Calculations on Rb₂MgSnS₄ (No. 82) with r2SCAN+rVV10 yield an electric field gradient V_zz at S of 13.4 ×10²¹ V/m², a η_Q(S) of 0.06, an abs(C_Q) for S of 22.5 MHz and a highest NQR transition frequency for S of 11.3 MHz. With DFT-r2SCAN, we obtain for La2Fe3IrGe4 (P-4m2) an electric field gradient V_zz at La of -5.95 ×10²¹ V/m², a η_Q(La) of 0.34, an abs(C_Q) for La of 29.7 MHz and a highest NQR transition frequency for La of 6.28 MHz. With r2SCAN+U, we obtain for CuCrSbO₆ (No. 102) an electric field gradient V_zz at Cu of -0.90 ×10²¹ V/m², a η_Q(Cu) of 0.59, an abs(C_Q) for Cu of 4.77 MHz, a highest NQR transition frequency for Cu of 2.52 MHz, an electric field gradient V_zz at Cr of -8.99 ×10²¹ V/m² and a η_Q(Cr) of 0.34. Calculations on ZrTeSe (No. 156) with r2SCAN+rVV10 yield an electric field gradient V_zz at Zr of -2.45 ×10²¹ V/m², a η_Q(Zr) of 0.00, an abs(C_Q) for Zr of 10.4 MHz, a highest NQR transition frequency for Zr of 3.12 MHz, an electric field gradient V_zz at Te of -7.23 ×10²¹ V/m² and a η_Q(Te) of 0.00. Calculations on M-SmTaO₄ with DFT-r2SCAN yield an electric field gradient V_zz at Ta of -26.0 ×10²¹ V/m², a η_Q(Ta) of 0.15, an abs(C_Q) for Ta of 1993 MHz and a highest NQR transition frequency for Ta of 426 MHz. With r2SCAN+rVV10, we obtain for KBiCdBr₆ (No. 163) an electric field gradient V_zz at K of -0.159 ×10²¹ V/m², a η_Q(K) of 0.00, an abs(C_Q) for K of 0.232 MHz, a highest NQR transition frequency for K of 0.116 MHz, an electric field gradient V_zz at Bi of 0.52 ×10²¹ V/m² and a η_Q(Bi) of 0.00. With r2SCAN+rVV10, we obtain for SrAg₂GeSe₄ (No. 23) an electric field gradient V_zz at Ag of -11.3 ×10²¹ V/m², a η_Q(Ag) of 0.82, an electric field gradient V_zz at Sr of -2.49 ×10²¹ V/m², a η_Q(Sr) of 0.04, an abs(C_Q) for Sr of 18.4 MHz and a highest NQR transition frequency for Sr of 3.06 MHz. With DFT-r2SCAN, we obtain for Y2Mg3Au2 (C2/m) an electric field gradient V_zz at Y of 3.07 ×10²¹ V/m² and a η_Q(Y) of 0.69. Calculations on Y₃PdPt₂In₃ (No. 189) with DFT-r2SCAN yield an electric field gradient V_zz at Y of 4.26 ×10²¹ V/m², a η_Q(Y) of 0.26, an electric field gradient V_zz at Pd of 5.03 ×10²¹ V/m², a η_Q(Pd) of 0.00, an abs(C_Q) for Pd of 80.3 MHz and a highest NQR transition frequency for Pd of 24.1 MHz. Calculations on CoZn7 (Fm-3m) with DFT-r2SCAN yield an electric field gradient V_zz at Co of 0.00 ×10²¹ V/m². Calculations on Y₆Se₃S₂ (No. 166) with r2SCAN+rVV10 yield an electric field gradient V_zz at S of -0.63 ×10²¹ V/m², a η_Q(S) of 0.00, an abs(C_Q) for S of 1.06 MHz and a highest NQR transition frequency for S of 0.530 MHz. With r2SCAN+rVV10, we obtain for La₅InTe₄ (No. 87) an electric field gradient V_zz at In of 3.88 ×10²¹ V/m², a η_Q(In) of 0.00, an abs(C_Q) for In of 72.4 MHz, a highest NQR transition frequency for In of 12.1 MHz, an electric field gradient V_zz at Te of 2.78 ×10²¹ V/m² and a η_Q(Te) of 0.47. Calculations on ErCo(CN)6 (P63/mmc) with DFT-r2SCAN yield an electric field gradient V_zz at Co of -0.184 ×10²¹ V/m², a η_Q(Co) of 0.00, an abs(C_Q) for Co of 1.87 MHz, a highest NQR transition frequency for Co of 0.400 MHz, an electric field gradient V_zz at C of -5.65 ×10²¹ V/m² and a η_Q(C) of 0.06. With r2SCAN+rVV10, we obtain for Cu₂ZnGeTe₄ (No. 82) an electric field gradient V_zz at Zn of -0.15 ×10²¹ V/m², a η_Q(Zn) of 0.00, an abs(C_Q) for Zn of 0.428 MHz, a highest NQR transition frequency for Zn of 0.128 MHz, an electric field gradient V_zz at Ge of -0.01 ×10²¹ V/m² and an electric field gradient V_zz at Te of 43.7 ×10²¹ V/m². With DFT-r2SCAN, we obtain for RhPdBi (P4/nmm) an electric field gradient V_zz at Bi of -24.9 ×10²¹ V/m², a η_Q(Bi) of 0.00, an abs(C_Q) for Bi of 254 MHz and a highest NQR transition frequency for Bi of 42.4 MHz. Calculations on C₁₁H₁₁CaNO₇ (No. 2) with r2SCAN+rVV10 yield an electric field gradient V_zz at Ca of 1.44 ×10²¹ V/m², a η_Q(Ca) of 0.58, an abs(C_Q) for Ca of 1.42 MHz, a highest NQR transition frequency for Ca of 0.293 MHz, an electric field gradient V_zz at N of -7.12 ×10²¹ V/m² and a η_Q(N) of 0.10.